Simulation summary

alpha-germanium, substitutional Pd, at the measured lattice, charge -2, atom: Ge with 1 Pd at 2.38 Å and 3 Ge at 2.43 to 2.46 Å, 2.4 Å from the defect / PBEsol ΔSCF on r2SCAN geometries (remark: such values missed their lab check; the ground state's spin is unsure; one k-point can split like atoms by about 0.3 eV; less sure, as charge may have moved towards the hole) / Ge 2p XPS chemical shift relative to the defect-free host -0.95 eV